Compound; Theory; Shortest Al-Ni distance (adsorbate Al, surface Ni) [angstrom]; Shortest adsorbate-surface Al-Al bond length [angstrom]; Shortest Cl-Al distance (adsorbate Cl, surface Al) [angstrom]; Maximum C–C bond distance in the adsorbate [angstrom]; r_max(Al–C), adsorbate-internal bonds [angstrom]; r(Al–Cl) within the adsorbate [angstrom]
AlCpCl adsorbed on Al/Ni-terminated NiAl(110); rev-vdW-DF2; 2.41; 2.84; 2.53; 1.46; 2.20; 2.29